Computed values

crystal	case	theory	remark	initial-state O 1s binding-energy shift (relative to its element's mean in the defect-free film) [eV]	initial-state O 1s binding-energy shift (relative to the same atom without the defect) [eV]
a-InGaZnO4 (cooling rate 270 K/ps)	O atom (bonded to 1 In, 2 Ga and 1 Zn; 3.88 Å from the defect) at interstitial H (charge -1; as a hydroxyl; nearest metals Zn at 2.4 Å, Ga at 2.4 Å, Ga at 2.8 Å, Ga at 3.4 Å and Ga at 3.6 Å)	r2SCAN	not checked against measurements; a learned potential made the glass; metals trap two of the electrons, and in HSE06 such forms are almost never as stable as charge +1; includes a lasting rearrangement of the glass; without the cell's charged background, about 0.2 eV higher per unit of positive charge; with the core hole its sign may differ	0.15	-0.18